[HSE06] 4H-carborundum, vanadium on the C site, 4H polytype, quasi-cubic (k) C site, neutral, 3 unpaired electrons, V relaxed off the site, like an interstitial beside a vacancy (remark: from a small supercell, whose images affect the defect strongly): on-site spring constant k_min of vanadium in the most compliant direction = 16.7 eV/Å², on-site force constant of V along the intermediate principal axis = 30.9 eV/Å², largest eigenvalue of the on-site force-constant matrix of V = 30.9 eV/Å²